Computed values

Fe-Ni-Zn compound FeNiZn (space group I4mm)
functional: r²SCAN
atomic volume: 11.8 Å^3/atom

Zr-Mn-Au compound ZrMnAu4 (space group P4/mmm)
functional: r²SCAN
interband ε_2 at 3 eV: 12
interband ε_2 at 5 eV: 11

Hf-Mo-Mn compound HfMo3Mn8 (space group P3m1)
functional: r²SCAN
mean Hf Bader volume: 13.9 Å3
mean Mo Bader volume: 17.5 Å3
mean Mn Bader volume: 13.0 Å3

La-Ni-Pt-Sn compound La2Ni3PtSn4 (space group P-4m2)
functional: r²SCAN
unscreened free-electron (Drude) plasma energy: 4.36 eV
lowest bare plasma energy over all polarisations: 3.90 eV
lowest plasmon excitation energy: 13.65 eV
−Re(ε)/Im(ε) at a wavelength of 633 nm: 0.17
solar energy absorption of an opaque layer: 45 %
visible light transmittance of a 10 nm film: 36 %